Relaxed structures from a DFT study of interstitial C near the interface of nitrided SiO2 on the polar faces of 4H-SiC

They can include metastable forms and reference structures, such as a clean host or a free molecule. Learned potentials proposed many of the starting structures, and made any amorphous part.

A periodic cell (C167H6N26O124Si244, charge -4), relaxed in HSE06:
567
Lattice="10.6704 11.089 0 -11.524 11.089 0 -0.4669 -0.38 26.8402" pbc="T T T"
C -3.53 11.727 0.565
C 7.552 11.808 0.571
C 6.396 6.816 0.727
C 3.323 7.282 0.692
C 0.217 7.933 0.692
C -9.541 13.111 0.737
C 1.591 13.154 0.735
C 2.855 18.376 0.723
C -0.225 19.033 0.72
C -0.986 2.943 0.846
C -4.765 6.515 0.787
C -1.429 14.026 0.808
N -4.477 14.557 0.785
C 1.226 5.051 0.888
N -2.72 8.762 0.921
N 8.424 8.873 0.925
N -5.698 9.544 0.907
N 5.38 9.65 0.923
N -0.554 10.961 0.926
N 10.546 10.986 0.942
N -7.412 15.269 0.854
C 0.763 16.149 0.891
N -1.854 5.818 1.048
N -8.662 10.231 0.982
N 2.445 10.259 0.979
N -6.547 12.414 0.954
N 4.564 12.503 0.966
N 6.656 14.708 1.015
N 3.752 15.386 1.011
N -2.302 16.921 1.011
Si -6.079 7.848 1.322
Si 5.084 7.851 1.302
Si 2.024 8.53 1.336
Si -1.042 9.273 1.31
Si -3.992 9.986 1.277
Si 7.09 10.003 1.271
Si -1.81 12.217 1.322
Si 9.296 12.225 1.337
Si -4.868 12.959 1.343
Si -1.474 20.402 1.331
Si 0.768 3.328 1.442
Si 3.029 5.477 1.386
Si -3.047 7.065 1.435
Si -6.975 10.744 1.393
Si 4.135 10.779 1.401
Si -9.962 11.413 1.39
Si 1.148 11.406 1.381
Si 6.245 12.998 1.378
Si -7.8 13.656 1.356
Si 3.317 13.69 1.395
Si 0.298 14.421 1.435
Si -2.897 15.242 1.368
Si -3.534 18.203 1.379
Si 1.547 19.631 1.362
Si -2.327 4.137 1.468
Si -0.142 6.235 1.477
Si 5.403 15.869 1.469
Si 2.492 16.608 1.452
Si -0.641 17.334 1.485
C -6.112 7.766 3.233
C 4.98 7.812 3.247
C 1.992 8.498 3.244
C -0.976 9.234 3.227
C -3.976 10.018 3.208
C 7.123 10.042 3.216
C -1.853 12.22 3.229
C 9.251 12.224 3.244
C -4.828 12.935 3.241
C -1.389 20.335 3.249
C 0.743 3.333 3.317
C -2.274 4.089 3.335
C 2.899 5.555 3.28
C -0.118 6.285 3.335
C -3.124 7.052 3.31
C -6.965 10.719 3.281
C 4.123 10.755 3.292
C -9.947 11.462 3.284
C 1.139 11.472 3.274
C 6.275 12.951 3.272
C -7.82 13.672 3.264
C 3.267 13.691 3.291
C 0.296 14.423 3.306
C -2.745 15.174 3.262
C 5.417 15.92 3.335
C 2.438 16.655 3.32
C -0.569 17.376 3.339
C -3.542 18.174 3.295
C 1.558 19.578 3.261
C -5.681 15.914 3.465
Si -2.267 10.486 3.85
Si 0.3 1.606 3.897
Si 2.47 3.836 3.904
Si -0.546 4.559 3.931
Si -3.547 5.327 3.942
Si 4.619 6.05 3.873
Si 1.615 6.773 3.892
Si -1.404 7.533 3.913
Si -4.404 8.296 3.878
Si 6.687 8.296 3.86
Si -7.399 9.002 3.884
Si 3.715 9.008 3.881
Si 0.723 9.732 3.876
Si 8.829 10.483 3.858
Si -5.256 11.236 3.881
Si 5.842 11.227 3.893
Si -8.238 11.968 3.9
Si 2.847 11.964 3.911
Si -0.146 12.694 3.89
Si 7.975 13.439 3.907
Si -3.148 13.454 3.872
Si -6.097 14.231 3.864
Si 4.987 14.178 3.915
Si 2 14.921 3.923
Si -1.031 15.647 3.898
Si -4.031 16.429 3.88
Si 4.14 17.15 3.924
Si 1.137 17.872 3.92
Si -1.863 18.634 3.913
Si 0.29 20.829 3.896
C 0.296 1.608 5.796
C 2.448 3.836 5.804
C -0.552 4.569 5.817
C -3.547 5.323 5.824
C 4.553 6.09 5.809
C 1.584 6.791 5.799
C -1.414 7.536 5.805
C -4.409 8.278 5.789
C 6.69 8.287 5.791
C -7.394 8.998 5.795
C 3.697 9.019 5.799
C 0.719 9.737 5.783
C -2.268 10.478 5.763
C 8.831 10.482 5.774
C -5.253 11.218 5.791
C 5.841 11.23 5.803
C -8.241 11.958 5.802
C 2.851 11.971 5.809
C -0.138 12.696 5.788
C -3.125 13.443 5.783
C 7.979 13.44 5.804
C -6.105 14.149 5.798
C 4.997 14.183 5.808
C 2.007 14.926 5.812
C -0.991 15.654 5.795
C -3.944 16.429 5.811
C 4.144 17.15 5.813
C 1.15 17.878 5.815
C -1.837 18.634 5.811
C 0.298 20.825 5.797
Si -5.678 15.916 6.335
Si 0.743 3.337 6.404
Si -2.265 4.083 6.409
Si 2.882 5.571 6.407
Si -0.124 6.305 6.403
Si -3.121 7.05 6.42
Si -6.11 7.783 6.423
Si 4.983 7.785 6.412
Si 2.005 8.512 6.417
Si -0.984 9.259 6.407
Si -3.975 9.999 6.404
Si 7.122 9.992 6.407
Si -6.961 10.731 6.41
Si 4.131 10.732 6.417
Si -9.944 11.459 6.4
Si 1.144 11.46 6.396
Si -1.851 12.205 6.383
Si 9.26 12.196 6.396
Si 6.274 12.946 6.421
Si -4.834 12.95 6.407
Si -7.791 13.687 6.405
Si 3.289 13.692 6.414
Si 0.29 14.427 6.399
Si -2.709 15.184 6.394
Si 5.418 15.912 6.426
Si 2.436 16.652 6.417
Si -0.572 17.39 6.401
Si -3.55 18.136 6.412
Si 1.572 19.6 6.427
Si -1.412 20.346 6.413
C -1.41 1.105 8.283
C 0.734 3.338 8.298
C -2.272 4.09 8.287
C -5.253 4.823 8.32
C 2.872 5.563 8.301
C -0.134 6.31 8.291
C -3.118 7.045 8.32
C -6.108 7.777 8.32
C 4.989 7.784 8.321
C -9.096 8.51 8.332
C 2 8.511 8.328
C -0.982 9.26 8.31
C -3.973 9.994 8.307
C 7.123 9.999 8.313
C -6.961 10.727 8.317
C 4.135 10.731 8.323
C -9.943 11.455 8.289
C 1.152 11.454 8.284
C -1.84 12.193 8.274
C -4.819 12.949 8.311
C 6.275 12.954 8.317
C -7.797 13.693 8.298
C 3.302 13.696 8.299
C 0.302 14.427 8.293
C -2.701 15.175 8.282
C -5.68 15.912 8.287
C 2.446 16.652 8.302
C -0.566 17.395 8.29
C -3.546 18.139 8.322
C -1.409 20.351 8.317
Si -1.003 2.838 8.861
Si -3.968 3.594 8.934
Si 1.166 5.097 8.885
Si -1.828 5.806 8.928
Si -4.827 6.548 8.943
Si 3.288 7.278 8.949
Si 0.291 8.022 8.946
Si -2.687 8.774 8.935
Si 8.406 8.772 8.937
Si -5.68 9.498 8.942
Si 5.418 9.494 8.945
Si 2.426 10.234 8.949
Si -11.642 10.984 8.932
Si -0.549 10.985 8.927
Si -3.542 11.722 8.927
Si 7.557 11.718 8.932
Si -6.529 12.46 8.93
Si 4.566 12.456 8.938
Si -9.488 13.17 8.884
Si 1.602 13.168 8.88
Si -1.441 13.928 8.857
Si -4.404 14.688 8.915
Si -7.374 15.42 8.93
Si 3.713 15.417 8.947
Si 0.729 16.185 8.883
Si -2.266 16.893 8.922
Si -5.258 17.63 8.927
Si -0.142 19.109 8.946
Si -7.813 7.279 8.955
Si -8.67 10.237 8.95
C -1.012 2.836 10.715
C 1.618 13.157 10.746
C -1.44 13.923 10.712
C -3.959 3.6 10.832
C 1.165 5.109 10.753
C -1.824 5.802 10.835
C -4.821 6.546 10.843
C -2.683 8.781 10.834
C -5.684 9.484 10.848
C -11.633 10.993 10.843
C -0.537 10.993 10.838
C -3.536 11.723 10.831
C 7.561 11.725 10.835
C -6.532 12.456 10.833
C 4.564 12.457 10.838
C -9.478 13.156 10.75
C -4.389 14.688 10.825
C 0.738 16.198 10.75
C -2.253 16.89 10.833
C -5.25 17.634 10.838
C -3.111 19.871 10.838
C -7.818 7.27 10.866
C 3.278 7.271 10.866
C 0.278 8.018 10.862
C 5.413 9.486 10.853
C -8.675 10.229 10.868
C 2.421 10.229 10.868
C -7.376 15.42 10.855
C 3.72 15.419 10.861
C -0.15 19.106 10.862
Si 0.734 3.336 11.136
Si 0.303 14.424 11.134
Si -1.388 1.145 11.43
Si -2.23 4.065 11.429
Si -3.105 7.049 11.43
Si -3.978 10.002 11.447
Si -1.817 12.234 11.427
Si -4.825 12.966 11.43
Si 6.272 12.964 11.435
Si -2.662 15.153 11.424
Si -3.536 18.137 11.427
Si -5.231 4.824 11.476
Si 2.846 5.542 11.485
Si -0.118 6.277 11.484
Si -6.112 7.753 11.489
Si 4.986 7.75 11.487
Si -9.114 8.496 11.481
Si 1.985 8.494 11.483
Si -0.979 9.283 11.469
Si 7.118 10.001 11.45
Si -6.958 10.729 11.455
Si 4.139 10.726 11.458
Si -9.934 11.486 11.497
Si 1.162 11.484 11.495
Si -7.818 13.693 11.454
Si 3.276 13.69 11.457
Si -5.659 15.913 11.47
Si 2.416 16.631 11.486
Si -0.55 17.365 11.481
Si -1.408 20.371 11.471
C 0.736 3.329 12.862
C 0.309 14.418 12.86
C -1.369 1.173 13.332
C -2.191 4.05 13.348
C -3.094 7.061 13.297
C -3.988 10.011 13.336
C 7.11 10.012 13.34
C -6.96 10.714 13.35
C -1.796 12.262 13.329
C -4.84 12.976 13.305
C 6.257 12.976 13.307
C -2.62 15.138 13.348
C -3.523 18.149 13.297
C -5.187 4.834 13.395
C 2.826 5.503 13.432
C -0.124 6.252 13.443
C -6.127 7.722 13.414
C 4.969 7.72 13.417
C -9.129 8.485 13.369
C 1.968 8.484 13.373
C -0.983 9.316 13.383
C 4.136 10.713 13.353
C -7.834 13.704 13.369
C 3.262 13.705 13.369
C -5.615 15.922 13.395
C 2.399 16.591 13.428
C -0.553 17.341 13.44
C -1.411 20.404 13.386
C -9.93 11.508 13.492
C 1.166 11.508 13.489
Si 0.359 1.842 13.885
Si -2.689 2.36 13.914
Si 2.212 3.737 13.878
Si -0.371 4.383 13.887
Si -3.423 5.333 13.917
Si -1.413 7.584 13.948
Si -7.413 8.985 13.922
Si 3.684 8.982 13.927
Si -2.294 10.557 13.937
Si 8.802 10.558 13.942
Si -5.268 11.255 13.939
Si 5.829 11.253 13.94
Si -0.069 12.93 13.882
Si -3.117 13.448 13.916
Si 1.783 14.826 13.876
Si -0.801 15.471 13.884
Si -3.854 16.422 13.917
Si -1.845 18.672 13.95
Si -4.395 8.266 13.961
Si 6.7 8.264 13.963
Si -8.187 11.982 14.001
Si 2.909 11.981 14
Si -6.1 14.22 13.988
Si 4.996 14.22 13.985
Si -6.543 5.962 14.053
Si 4.554 5.959 14.059
Si 1.569 6.733 14.091
Si -10.377 9.745 14.062
Si 0.722 9.745 14.064
Si 1.141 17.823 14.079
C 0.733 3.3 15.175
C 0.306 14.389 15.172
H -4.378 8.261 15.442
H 6.72 8.26 15.444
O -3.106 5.451 15.528
O -7.607 8.942 15.545
O -3.543 16.542 15.529
O -2.708 2.201 15.554
O 3.487 8.944 15.55
O -2.549 10.743 15.57
O 8.547 10.751 15.577
O -7.878 12.065 15.625
O 3.216 12.068 15.624
O -3.133 13.281 15.556
O 4.555 5.668 15.701
N -1.57 7.776 15.661
N -5.222 11.506 15.682
N 5.875 11.509 15.683
N 4.951 14.2 15.749
O 4.13 16.765 15.696
N -2.004 18.864 15.665
N 0.744 9.434 15.811
N -6.144 14.198 15.752
N 0.318 20.516 15.807
N 1.638 6.801 15.874
N 1.215 17.887 15.859
Si -3.602 11.847 16.185
Si 7.494 11.858 16.186
H 0.716 3.274 16.263
Si -8.96 8.441 16.284
Si 2.136 8.444 16.295
Si -6.463 12.561 16.291
Si 4.633 12.562 16.285
H 0.289 14.361 16.26
Si -2.079 6.323 16.423
Si -2.516 17.409 16.427
O -0.714 5.455 16.723
Si -0.606 8.778 16.691
Si -6.494 15.585 16.746
Si 4.601 15.589 16.735
O -1.144 16.536 16.7
Si -1.031 19.862 16.69
Si 0.63 6.27 17.213
Si 0.202 17.349 17.181
O -4.953 5.186 17.704
O -2.859 6.787 17.726
O 0.047 7.704 17.726
O -5.377 16.282 17.706
O -3.278 17.858 17.747
O -0.381 18.775 17.716
O -8.505 8.446 17.81
O 2.594 8.452 17.821
O -1.325 9.696 17.809
O -3.603 11.957 17.763
O 7.483 11.992 17.761
O 3.52 15.024 17.847
O -1.728 20.783 17.816
O -6.601 12.602 17.904
O 4.485 12.61 17.9
O -7.557 15.013 17.868
Si -4.194 6.363 18.512
Si -4.616 17.439 18.538
O 1.183 5.67 18.632
O 0.763 16.752 18.602
O -5.116 7.685 18.667
O 6.005 7.684 18.708
O 0.325 0.645 18.798
O -0.116 11.726 18.787
Si -7.488 13.664 18.789
Si 3.582 13.672 18.757
O 2.098 13.071 18.943
O -8.98 13.07 18.955
Si -1.067 10.471 19.201
Si -1.478 21.569 19.204
O -5.046 10.343 19.311
O 6.055 10.356 19.292
Si -3.883 11.483 19.275
Si 7.217 11.492 19.268
Si -8.609 8.856 19.355
Si 2.497 8.851 19.372
O -8.994 10.421 19.392
O 2.104 10.422 19.399
Si -9.775 11.831 19.573
Si 1.308 11.823 19.559
Si -5.533 8.84 19.73
Si 5.579 8.856 19.747
O 8.605 10.862 19.737
O -2.502 10.84 19.766
O -3.612 5.844 19.913
O -4.048 16.894 19.935
O -7.124 8.762 19.966
O 3.989 8.783 19.972
Si 0.274 17.458 20.03
Si 0.751 6.346 20.101
O 1.48 7.823 20.104
O -4.07 12.831 20.127
O 7.016 12.832 20.137
O -1.354 17.266 20.078
O 1.026 18.92 20.077
O -0.9 6.22 20.151
O -6.868 13.827 20.249
O 4.195 13.864 20.226
O -0.352 9.822 20.535
O -0.791 20.92 20.554
Si -2.253 5.536 20.749
O -2.164 3.908 20.806
Si -2.688 16.606 20.773
O -2.597 14.979 20.902
O -4.834 8.437 21.115
O 6.291 8.521 21.141
O 0.973 11.98 21.143
O -10.11 11.968 21.156
Si -3.163 2.743 21.328
O 1.259 5.619 21.438
Si -3.613 13.791 21.368
O 0.764 16.764 21.41
Si -10.89 10.703 21.835
Si 0.215 10.69 21.816
Si -6.405 13.657 21.809
Si 4.711 13.704 21.752
O -4.983 14.449 21.915
O 6.121 14.496 21.863
O 7.576 10.607 22.083
O -2.531 6.114 22.214
O -3.489 10.399 22.166
O -6.015 12.107 22.167
O 5.026 12.18 22.189
O -2.845 17.282 22.208
O -2.41 1.941 22.512
Si -4.485 9.182 22.496
Si 6.713 9.306 22.477
O -2.876 12.898 22.5
O -0.586 0.09 22.748
O -1.003 11.135 22.74
O -9.849 9.93 22.797
O 1.274 9.948 22.774
O -7.559 14.044 22.8
O 3.575 14.226 22.752
Si -2.554 11.396 23.017
Si 8.543 11.51 23.002
Si 0.869 16.861 23.023
Si 1.414 5.675 23.084
O -5.809 9.75 23.198
O 7.67 8.369 23.324
O 5.415 9.84 23.26
O -3.751 8.135 23.435
Si -3.338 6.591 23.509
O 2.263 7.001 23.468
Si -6.233 11.276 23.54
O 1.426 15.442 23.52
O -5.116 17.164 23.524
Si -3.701 17.857 23.452
O 1.933 17.987 23.465
O 1.954 4.301 23.631
Si 4.875 11.319 23.562
O -4.673 5.695 23.709
O -0.053 5.998 23.749
O -0.498 17.187 23.791
O -7.791 11.263 23.875
O 3.312 11.268 23.858
Si 2.774 14.752 24.046
O 4.106 5.155 24.093
Si -9.078 10.362 24.176
Si 2.023 10.356 24.166
Si -8.054 14.723 24.235
O 8.16 11.156 24.544
O -2.855 11.048 24.578
Si 5.28 6.05 24.738
O -6.507 7.315 24.683
O 4.61 7.579 24.663
O -2.404 6.526 24.793
Si -8.103 7.519 24.809
Si 3.013 7.553 24.786
O -5.331 11.787 24.789
O 5.688 11.972 24.816
O 3.785 15.774 24.779
O -2.856 17.697 24.799
Si -5.792 5.87 24.852
O -8.558 9.038 24.924
O 2.465 9.067 24.968
O -9.04 13.601 25.042
Si -0.92 6.005 25.099
O -10.057 11.178 25.142
O 1.074 11.269 25.093
O 2.241 13.636 25.081
Si -1.411 17.14 25.139
O -0.457 13.303 25.224
O -0.166 2.052 25.255
O -3.22 13.379 25.322
O -6.759 14.252 25.334
O -2.879 2.388 25.399
O -1.141 4.445 25.515
Si -3.895 11.887 25.536
Si 7.153 11.969 25.548
O -1.597 15.557 25.47
Si 1.362 1.631 25.687
Si 1.002 12.766 25.697
Si -1.805 13.992 25.84
Si -1.397 2.894 25.87
O 2.565 6.739 26.127
O -0.29 7.115 26.141
O -4.994 5.884 26.243
O 2.137 17.796 26.151
O -0.707 18.219 26.164
C -5.819 16.681 26.37
H 0.798 4.659 26.639
H 0.335 15.776 26.642
Si -6.322 15.044 26.695
